Simulation summary

We ran SevenNet-0 (machine-learned potential) on Hf2Zr2SiGe3O16 (space group P-4m2) and found that its bulk modulus B is 195 GPa. We ran DFT-PBEsol on the Li<sub>4</sub>GeSiS<sub>6</sub>(0 1 0) surface (space group No. 8) (17.7 Å film) (remark: doubtful: it includes the strain energy of another functional's geometry) and found that its surface energy is 0.26 J/m². We ran DFT-PBE on a nanosheet of ReSTe (space group No. 186) (1 layer) and found that its DOS within ~0.2 eV of E<sub>F</sub> is 0.738 states/eV per atom. We ran PET-OMat-S (machine-learned potential) on the AuCu<sub>3</sub>Sn<sub>4</sub>(0 1 0) surface (space group No. 12) (10.5 Å film) and found that its surface energy is 0.74 J/m². We ran DFT-PBE on Zr<sub>3</sub>NbC<sub>4</sub> (space group No. 166) and found that its DOS within ~0.2 eV of E<sub>F</sub> is 0.271 states/eV per atom. We ran DFT (LDA) on an ultrathin sheet of GeBiSbTe4 (space group #160) (1L nanosheet) and found that its ΔH<sub>f</sub> is -0.08 eV per atom. We ran DFT-r2SCAN on the KHg<sub>2</sub>(1 1 0) surface (space group No. 74) (8.6 Å film) (remark: doubtful) and found that its DOS within ~0.2 eV of E<sub>F</sub> is 0.386 states/eV per atom. We ran DFT-r2SCAN on a nanosheet of Bi<sub>5</sub>SbTe<sub>3</sub>Se<sub>6</sub> and found that its ΔH<sub>f</sub> is -0.31 eV per atom. When a nickel-for-cobalt substitution (Ni<sub>Co</sub>) (4-fold site) in spinel tricobalt tetrasulfide (8.33% Ni) is calculated with DFT (LDA), the DOS within ~0.4 eV of E<sub>F</sub> is 0.549 states/eV per atom. We ran DFT-PBEsol on a neutral arsenic antisite on the antimony site (As<sub>Sb</sub>) (next to 2 Al and 2 B) in BAlSbAs (space group No. 1) (48-atom cell) and found that its average outward movement of the atoms coordinating the defect site is -0.147 Å and its largest atomic shift in the host crystal is 0.172 Å. When a neutral tellurium vacancy defect (Vac<sub>Te</sub>) in palladium ditelluride (PdTe<sub>2</sub>) (space group No. 205) (24-atom cell) is calculated with DFT-PBE, the average outward movement of the atoms coordinating the defect site is 0.005 Å and the largest atomic shift in the host crystal is 0.213 Å. We ran PET-OMat-S+D3(BJ) (machine-learned potential) on GaAlO3 (space group R-3) and found that its volume per atom is 9.2 Å^3/atom.